Crystal & Method & Work of separation W$_{sep}$ [J m⁻²] & Shortest nearest-neighbour distance across the interface [Å] & Interface dipole potential step ΔV [eV] \\
\hline
RbAu(110) [Pm-3m] on Pb$_{3}$O$_{4}$(100) [Pbam] & r2SCAN+rVV10 & 0.610 & 2.88 & -1.67 \\